## PbSiS3 (R3c, No. 161), -1% uniaxial strain along [0001]
GGA-PBEsol results
calculated band gap: 1.35 eV

## MoWSe$_4$ (P$\bar{3}$m1, no. 164)
rev-vdW-DF2 results
remark: doubtful
hole mass (harmonic mean over directions): 1.021 m_e